Calculated properties

Ga_As substitutional defect near the Al2O3/In0.5Ga0.5As(001) interface (cation-terminated In0.5Ga0.5As face), at a depth of 4.7 Å in In0.5Ga0.5As from interface 2 with Al2O3, bottom In0.5Ga0.5As(001) face with cation termination, site with bonds to 2 Ga and 2 In by HSE06 (remark: one site in one model; one charge is only metastable; not converged with the cell's size; this method missed its lab check; includes rebonding) => vertical level above valence band of In0.5Ga0.5As (charge +2 to +1) 0.21 eV, relaxation energy after the vertical transition (charge +2 to +1) 0.45 eV, mass-weighted displacement ΔQ between the charge states (+2/+1) 5.3 amu^½ Å